{"compound": "clean Cu(111) surface", "system": "As atom (bonded to 2 H and C, and to Cu of the surface) of intact adsorbed AsH2(tBu), θ = 1.14 nm⁻²", "method": "r2SCAN on r2SCAN+rVV10 geometries", "Bader effective charge of arsenic in the ground state [e]": 0.73, "Bader charge on core-ionised As, counting the hole's positive charge [e]": 0.43, "Bader electrons gained by the adsorbate upon core-hole creation (overestimates the charge transfer)": 0.69}
{"compound": "O on N's site with added H near the interface of Si3N4 on the polar faces of GaN", "system": "depth 3.9 Å in the GaN, Ga-polar (0001) face against Si3N4, interface 1", "method": "HISS", "remark": "one site in one model; the same calculation in HSE06 missed its lab check", "(+2/0) charge transition level above the VBM of GaN [eV]": 2.51}
{"compound": "the aqueous equilibrium [Sn(H3SiO4)(H2O)4]⁺ + H3SiO4⁻ ⇌ [Sn(H3SiO4)2(H2O)2] + 2 H2O", "system": "ligand, in any protonation state: silicate", "method": "LC-ωPBE-D3(BJ)/SMD//B3LYP-D4 with no outer waters", "remark": "the same calculation in ωB97M-V/SMD missed its lab check; the method's mean absolute error on like measurements is 10.4 log units", "common logarithm of the equilibrium binding constant at 25 °C": 16.8}
{"compound": "low-density a-InGaZnO4 (ρ = 5.24 g/cm³)", "system": "In atom (neighbours O at 2.09, 2.14, 2.15, 2.19, 2.25 and 2.36 Å; nearest metal Ga at 2.97 Å; 5.24 Å from the defect) at an O vacancy holding one H (charge 0; as H on metal; the missing O was bonded to 1 In and 2 Zn; nearest metals Zn at 1.6 Å, Zn at 2.0 Å, In at 2.1 Å, Zn at 3.8 Å and In at 4.0 Å)", "method": "DFT-r2SCAN", "remark": "not checked against measurements; a learned potential made the glass; it may ionize in a larger cell; this method's Ga and In couplings were 30 to 70% too small in two measured radicals; the isotropic part lacks core polarization; this form is never the stable one in HSE06", "isotropic hyperfine constant A_iso of ¹¹⁵In [MHz]": 269, "principal value of A(¹¹⁵In) with the smallest magnitude [MHz]": 266, "intermediate-magnitude principal value of the ¹¹⁵In hyperfine tensor [MHz]": 267, "largest-magnitude principal value of the ¹¹⁵In hyperfine tensor [MHz]": 275}
{"compound": "hexagonal La2O3", "system": "point defect Ir_{La}", "method": "DFT-HSE06", "remark": "spin-orbit coupling matters here, and is left out; less sure for a partly filled d or f shell; r2SCAN misplaces the host's 4f levels; the host's gap may be too narrow", "transition level ε(2-/4-) measured from the VBM [eV]": 4.09, "transition level ε(2-/4-) measured down from the CBM [eV]": 1.15}
{"compound": "zircon-type HfSiO4", "system": "point defect Co_{Hf}, charge -1, spin 2, about C2v symmetry, nucleus: Si with 4 O at 1.61 to 1.62 Å, 2.79 Å from the atom with the most spin", "method": "PBEsol on HSE06 geometries", "∫(ρ↑ − ρ↓) dV over the atom's Voronoi cell [electrons]": 0.003}
{"compound": "wurtzite AlN", "space_group": "P63mc", "system": "Be on Al's site next to Si on Al's site, charge +1, spin 1/2, about Cs symmetry, nucleus: N with 3 Al at 1.89 Å, with the most spin", "method": "DD-PBE0 on HSE06 geometries", "¹⁴N Fermi contact hyperfine constant [MHz]": 21.3, "nitrogen-14 anisotropic hyperfine parameter (A∥ − a)/2 [MHz]": 35.3, "¹⁴N quadrupole coupling constant e²qQ/h [MHz]": 5.79, "∫(ρ↑ − ρ↓) dV over the atom's Voronoi cell [electrons]": 0.767}
{"compound": "Si–O bond-breaking reaction of Si(OH)3-OGa(OH)2(H2O) (a molecular model of gallium silicate) with HF and H3O⁺ acting together in water", "system": "associative mechanism, not the lowest pathway located, 3 additional explicit waters, preformed etchant complex at 1 mol/L", "method": "r2SCAN-D4/SMD//B3LYP-D4", "remark": "this method missed its lab check; the metal has fewer neighbors than in many solids, so may react far more easily than its film; the metal may hold too few waters; forms with a further bridge, which can be much lower, were left out", "Gibbs energy of activation at 25 °C taken as the largest increase from the reactants or any preceding minimum [kJ/mol]": 62.9}
{"compound": "Ag on the Al sublattice at the Σ5 (310)[001] symmetric tilt GB of θ-phase CuAl2", "system": "Γ = 1/0.91 atoms/nm²", "method": "RPBE", "remark": "not checked against measurements", "segregation energy at the most stable site, relative to a substitutional site in bulk CuAl2 (negative = favorable segregation) [eV]": -0.46}
{"compound": "electrode reaction [WO2Cl(OH)(H2O)2](aq) + e⁻ → [WOCl(OH)3(H2O)]⁻(aq)", "method": "ωB97M-V/C-PCM//B3LYP-D4 with no outer waters and a literature proton hydration energy", "remark": "the same calculation in ωB97M-V/SMD missed its lab check", "standard redox potential (vs. SHE) [V]": -0.20}
{"compound": "corundum (Al2O3)", "system": "point defect Ru_{i}, charge 0, spin 1, about S6 symmetry, nucleus: Al with 6 O at 1.84 to 1.98 Å, 3.69 Å from the atom with the most spin, mean of 6 alike", "method": "PBEsol on HSE06 geometries", "remark": "the ground state is unsure", "e²qQ/h of ²⁷Al [MHz]": -5.10, "∫(ρ↑ − ρ↓) dV over the atom's Voronoi cell [electrons]": 0.003}
{"compound": "gas-phase protolysis TiCpCl3 + CH3OH → Ti(CH3O)Cl3 + CpH", "method": "ωB97X-D3(BJ)", "length of the reacting Ti–C bond in the first reactant [angstrom]": 2.32, "Ti–C Mayer bond order in the first reactant (reacting bond)": 2.13, "q(Ti) (Hirshfeld, reactant 1) [e]": 0.35, "H–O bond length (reacting bond, second reactant) [angstrom]": 0.96, "second-reactant Mayer bond order for the H–O bond that undergoes reaction": 0.98}
{"compound": "amorphous SiO2 with a free OH density of 1.4 nm⁻²", "system": "etch step (*O)Si(OH)3 + H2O(g) + H2O(g) → *OH + H2O(g) + Si(OH)4(g) (H2O breaking the last Si-O back bond, with a second H2O as the proton's relay; once the site has reacted with 2 H2O), Si site with initial Si-O bond lengths of 1.62, 1.63, 1.63 and 1.64 Å, cleavage of the 1.64 Å bond, 1.45 nm² surface cell", "method": "r2SCAN+rVV10", "remark": "one patch of a glass that a learned potential made; one site of one small amorphous model; the surface is metastable, as it has a lower form", "length of the newly formed O–H bond in the product [angstrom]": 0.96}
{"compound": "substitutional C on an O site with added F near the amorphous SiO2/amorphous InGaZnO4 interface", "system": "z = 1.7 Å into amorphous InGaZnO4, with z = 0 at interface 1", "method": "DFT-r2SCAN", "remark": "one site in one model; includes a wider rearrangement of the stack; an unsure charge correction; its depth differs with its charge; not checked against measurements", "E_b(F) at E_F = E_V of a-InGaZnO4 (vs. free F atom, E_b > 0 means bound) [eV]": 2.27, "E_b(F) at E_F = midgap of a-InGaZnO4 (vs. free F atom, E_b > 0 means bound) [eV]": 3.02, "energy required to remove the F atom to a free atom, with the Fermi level at the CBM of amorphous InGaZnO4 [eV]": 3.78}
{"compound": "gas-phase electron-impact dissociative ionization e + Cr(C6H6)(CO)2 → Cr(CO)2⁺ + C6H6 + 2e", "method": "ωB97M-V//ωB97X-D3(BJ)", "remark": "not checked against measurements; a ground state's spin is unsure", "reaction threshold energy from thermochemistry at 0 K [eV]": 7.35}
{"compound": "clean (101) face of TiO2 in the anatase structure", "system": "surface O atom (bonded to 2 Ti, and to Mo of the adsorbate; 0.1 Å above the adsorbate-free surface's top heavy atom) beside intact adsorbed MoOCl4, θ = 0.86 nm⁻²", "method": "r2SCAN ΔSCF on r2SCAN+rVV10 geometries", "remark": "its lab check passed, but had no case like this; partly dissociated, with a bond stretched by over 18%; at best metastable, as a reacted form is lower", "O 1s binding energy (referenced to the vacuum level of the adsorbate-free surface, calibrated to one measured line) [eV]": 536.45, "XPS chemical shift of O 1s from the substrate component [eV]": 0.87, "O 1s XPS shift due to initial-state effects, measured from the substrate's own peak [eV]": 0.86, "ΔBE_final(O 1s) vs. substrate peak [eV]": 0.01}
{"compound": "otherwise hydrogen-covered silicon (110) face", "system": "band of the rock of SiH3 bonded to Si (mixed with the motion of the slab's own bonds; 2 modes per cell) at the reacting site after the step SiH3CH3(g) → SiH3* + CH3* (at two bonded surface atoms (bare Si and bare Si)), in-plane cell area of 1.3 nm²", "method": "DFT-PBEsol", "remark": "not checked against measurements; the product may have lower forms; rough, from few k-points", "I_IR per cell (in-plane, x + y) [km/mol]": 7.4}
{"compound": "ZrO2:(Ge,Sn) in the polar Pca2₁ phase, on 3.12% and 3.12% of cation sites respectively", "system": "stress-free, Zr30GeSnO64 SQS supercell, one configuration", "method": "DFT-PBEsol", "remark": "not checked against measurements", "a-axis length [angstrom]": 5.271, "unit-cell dimension along the b axis [angstrom]": 5.040, "cell length c [angstrom]": 5.067}
{"compound": "Si/Ti-terminated Ti5Si3(0001) with C in a subsurface interstitial position", "system": "C coverage of 2.1 atoms/nm², most favorable site at most 2.15 Å beneath the surface", "method": "rev-vdW-DF2", "height h of C above the top atoms of the bare surface [angstrom]": -1.32, "nearest C–Ti separation [angstrom]": 2.09, "AIM atomic charge q_C [e]": -1.85}
{"compound": "amorphous In-Ga-Zn oxide (In:Ga:Zn = 3:2:1)", "system": "O atom (bonded to 2 In and 1 Ga at 1.86 to 2.16 Å), defect-free, quenched sample 3", "method": "LAK on r2SCAN geometries", "remark": "such values missed their lab check; a learned potential made the glass", "C_Q (e²qQ/h) of ¹⁷O [MHz]": 4.52}
{"compound": "bulk AlAs (F-43m) in which 1.56% of the arsenic sites are occupied by silicon (impurity density 3.4×10²⁰ cm⁻³)", "system": "neutral dopants arranged periodically, fixed undoped r2SCAN cell, without spin-orbit interaction", "method": "TASK on r2SCAN geometries", "remark": "not checked against measurements; its carriers are neither clearly free nor bound", "band velocity relative to the undoped band's, corrected for the dopant array's band folding, valence band, at the level one hole per dopant would reach": 0.83, "unfolded valence-band spectral weight retained at the filling level for one hole per dopant atom [%]": 62, "fraction of valence-band states on Si at the Fermi energy set by one hole per dopant [%]": 12, "percentage of valence-band character on the replaced atom in the pristine host at the Fermi energy set by one hole per dopant [%]": 1.3}
{"compound": "bare β-Si3N4(0001)", "system": "band of the antisymmetric C-H stretch of CH3 bonded to N (the highest in wavenumber of 3 such; one mode per cell) at the reacting site after the step SiMe3(NMe2) → SiMe3* + NMe2*, 1.5 nm² cell", "method": "r2SCAN+rVV10", "remark": "the product may have lower forms", "mean internuclear distance r of the bonds taking part in the stretch [angstrom]": 1.088, "Cartesian interatomic force constant along the bond [eV/Å²]": 30.7}
{"compound": "H-covered buckled-dimer Si0.5Ge0.5(100)-p(2×2) (3.3 H per nm², starting from the bare surface)", "system": "surface area of 1.23 nm² per cell", "method": "rev-vdW-DF2//r2SCAN+rVV10", "remark": "one random arrangement of the alloy; r2SCAN+rVV10 missed its lab check on level shifts", "vacuum-level shift ΔE_vac from the unmodified surface, with the slab-interior potential as reference [eV]": -0.08}
{"compound": "zinc-blende BP", "space_group": "F-43m, #216", "system": "point defect Ag_{B}", "method": "r2SCAN with HSE06 band edges", "remark": "a further charge may be stable", "highest stable charge q [e]": 1, "lowest stable charge state [e]": -1}